r2SCAN+rVV10 with independent particles and HSE06's gap predicts that CsBr4Cl [P21/m] has an electronic permittivity by independent particles of 4.40, a Abbe number of 8.7, a spread of the onset of absorption between polarisations of 1.45 eV, a limiting solar efficiency of a film 500 nm thick of 1.8 % and an absorption coefficient at 589 nm of 0.00 per μm. r2SCAN with independent particles and rev-vdW-DF2's gap gives tetragonal NaMgN [No. 129] an electronic permittivity by independent particles of 5.65 and a spread of the onset of absorption between polarisations of 0.87 eV. r2SCAN+rVV10 with independent particles and HSE06's gap predicts that tetragonal PdAu$_{2}$Cl$_{4}$ [No. 87] has an electronic permittivity by independent particles of 5.06, a spread of the onset of absorption between polarisations of 0.08 eV, a limiting solar efficiency of a film 500 nm thick of 20.5 % and an absorption coefficient at 589 nm of 3.96 per μm. an independent-particle absorption spectrum (r2SCAN, shifted to HSE06's gap) predicts that triclinic Na$_{2}$Ba$_{2}$UO$_{2}$S$_{4}$ [No. 2] has an electronic permittivity by independent particles of 4.57, a spread of the onset of absorption between polarisations of 0.22 eV and a calculated height of the onset of absorption above the band gap of 0.24 eV. r2SCAN+D4 with independent particles and HSE06's gap predicts that monoclinic NbOBr$_{2}$ [No. 5] (gap: HSE06, wavelength: 473, thickness: 500) has an electronic permittivity by independent particles of 5.49. r2SCAN+rVV10 with independent particles and r2SCAN+rVV10's gap gives tetragonal CsGeBr$_{3}$ [No. 99] an electronic permittivity by independent particles of 6.85 and a spread of the onset of absorption between polarisations of 0.30 eV. r2SCAN with independent particles and r2SCAN's gap gives orthorhombic CdZn$_{2}$O$_{3}$ [No. 36] an electronic permittivity by independent particles of 5.24 and a spread of the onset of absorption between polarisations of 0.11 eV. r2SCAN with independent particles and HSE06's gap predicts that monoclinic B$_{4}$P$_{4}$N$_{4}$Se$_{3}$ [No. 8] has an electronic permittivity by independent particles of 4.24, a Abbe number of 15.6, a spread of the onset of absorption between polarisations of 0.26 eV, a limiting solar efficiency of a film 500 nm thick of 2.6 % and an absorption coefficient at 589 nm of 0.00 per μm. r2SCAN with independent particles and HSE06's gap predicts that rhombohedral TlBiSe$_{2}$ [No. 166] (gap: HSE06, wavelength: 589, thickness: 500) has an electronic permittivity by independent particles of 15.61. r2SCAN with independent particles and HSE06's gap gives ZnTe2O5 [Pbcn] an electronic permittivity by independent particles of 4.52, a Abbe number of 19.0, a spread of the onset of absorption between polarisations of 0.22 eV and an absorption coefficient at 589 nm of 0.00 per μm. r2SCAN with independent particles and HSE06's gap predicts that Na4Sn4(C2O4)3F6 [P-1] has an electronic permittivity by independent particles of 3.15, a Abbe number of 18.6, a spread of the onset of absorption between polarisations of 0.50 eV and an absorption coefficient at 589 nm of 0.00 per μm. r2SCAN with independent particles and HSE06's gap predicts that LiGeCl3 [R-3] (gap: HSE06, wavelength: 589, thickness: 500) has an electronic permittivity by independent particles of 3.24. r2SCAN+rVV10 with independent particles and HSE06's gap predicts that hexagonal Hg$_{3}$AsSe$_{4}$Br [No. 186] has an electronic permittivity by independent particles of 8.09, a spread of the onset of absorption between polarisations of 0.28 eV, a limiting solar efficiency of a film 500 nm thick of 15.7 % and an absorption coefficient at 589 nm of 0.00 per μm. r2SCAN+rVV10 with independent particles and HSE06's gap gives tetragonal CsInTe$_{2}$ [No. 140] (gap: HSE06, wavelength: 589, thickness: 500) an electronic permittivity by independent particles of 6.23. r2SCAN with independent particles and HSE06's gap predicts that triclinic Hg$_{8}$Sb$_{3}$O$_{4}$F$_{15}$ [No. 2] has an electronic permittivity by independent particles of 3.55, a Abbe number of 12.4, a spread of the onset of absorption between polarisations of 0.31 eV, a limiting solar efficiency of a film 500 nm thick of 2.1 % and an absorption coefficient at 589 nm of 0.00 per μm. r2SCAN+rVV10 with independent particles and HSE06's gap predicts that rhombohedral InGa$_{3}$TeSe$_{3}$ [No. 160] has an electronic permittivity by independent particles of 7.75, a spread of the onset of absorption between polarisations of 1.12 eV, a limiting solar efficiency of a film 500 nm thick of 23.2 % and an absorption coefficient at 589 nm of 1.45 per μm.